Computed values

According to r²SCAN+rVV10, Sr$_{2}$NpZrS$_{6}$ (P2$_{1}$/c) has a shortest Zr–S bond length of 2.55 Å, a shortest Np–S bond length of 2.66 Å and a shortest Sr–S bond length of 2.97 Å. According to DFT (r2SCAN), Mn2Ni3Si (P63/mmc) has a Mn 3d projected DOS at the Fermi level (states/eV per Mn atom) of 0.34, a Ni 3d projected DOS at the Fermi level (states/eV per Ni atom) of 0.52 and a Si 3p projected DOS at the Fermi level (states/eV per Si atom) of 0.41. At the DFT (r2SCAN) level, La$_{3}$Fe$_{2}$Ga$_{3}$ (C2/m) shows a plasma frequency of 2.56 eV, an RMS Fermi velocity of 3.19 ×10⁵ m/s, a resistivity–mean free path product (ρλ) of 26.1 ×10⁻¹⁶ Ω m², a smallest principal plasma frequency of 2.49 eV, a plasma frequency along the direction where it is highest of 2.62 eV and a ρλ product along the best axis of 25.3 ×10⁻¹⁶ Ω m². At the r²SCAN shifted to the HSE06 gap level, Ca$_{3}$Ce$_{2}$HfP$_{6}$ (C2/m) shows a computed absorption edge offset above E$_{g}$ of 0.70 eV, a direct absorption onset at α = 10 μm⁻¹ of 1.55 eV, a linear absorption coefficient (direct transitions, 589 nm) of 60 per μm and an ideal solar cell efficiency for a 0.5 μm thick absorber with direct absorption only of 13.4 %.